Calculated properties

Mg₂SnZn₃S₃Se₃ (P31m, trigonal), Sb replacing Se, 1/9 substitution
functional: PBE
substitution energy: 2.10 eV

GeSi₃ (P2/m, monoclinic), P replacing Si (next to 1 Ge and 3 Si), 1/24 substitution
functional: PBEsol
substitution energy: 0.19 eV

Ti₂CN (R3̄m, rhombohedral), B replacing C, 1/7 substitution
functional: PBEsol
substitution energy: 0.97 eV

TiHfCN (R3m), Pb substituting for Hf, 1 in 7
functional: r²SCAN
remark: doubtful
substitution energy: 8.44 eV

ZrHf₃O₈ (P2/m, monoclinic), Cl replacing O (site 3 of 4), 1/16 substitution
functional: PBE
substitution energy: 4.37 eV

TaMo₃S₆Te₂ (P6̄m2, hexagonal), Sb replacing Te, 1/6 substitution
functional: PBE+D3(BJ)
substitution energy: 0.62 eV

WHfSTe₃ (P3m1, trigonal), vanadium replacing Hf, 1/4 substitution
functional: optB88-vdW
substitution energy: 1.84 eV

NiFeSb (R3m, rhombohedral), Co replacing Ni, 1/8 substitution
functional: vdW-DF
remark: doubtful: it includes the strain energy of another functional's geometry
substitution energy: 0.08 eV

TaNbCN (R3m), Zr substituting for Nb, 1 in 7
functional: PBEsol
substitution energy: -1.18 eV

Hf₄S₂Se₃Te₃ (P3m1, trigonal), Zr replacing Hf (site 3 of 4), 1/12 substitution
functional: MACE-MPA-0 (machine-learned potential)
remark: doubtful: it includes the strain energy of another functional's geometry
substitution energy: -0.11 eV

magnesium phosphide (Mg₃P₂) (Ia3̄, cubic), Ge replacing P (site 1 of 2), 1/16 substitution
functional: PET-OMat-S (machine-learned potential)
substitution energy: 2.17 eV

Ge3Si2C (P3m1), Al substituting for Si (next to 4 Ge), 1 in 8
functional: r²SCAN
substitution energy: 0.35 eV

fcc aluminum, substitutional Zn, 1/27 substitution
functional: revTPSS
remark: doubtful: it includes the strain energy of another functional's geometry
substitution energy: -0.01 eV

W₂S₃Se (P3m1, trigonal), P replacing Se, 1/4 substitution
functional: PET-OMat-S+D3(BJ) (machine-learned potential)
substitution energy: 0.82 eV

SnSi₄C₅ (P3m1, trigonal), N replacing C (site 3 of 5), 1/20 substitution
functional: LDA
remark: doubtful
substitution energy: -0.92 eV

WSiGe (Cmmm, orthorhombic), As replacing Si, 1/12 substitution
functional: PET-OMat-S (machine-learned potential)
substitution energy: 0.90 eV